DFT results

Task: estimate the PBEsol result for YSc4AlN6 (space group Cm).
Answer: calculated energy gap between occupied and unoccupied states 0.126 eV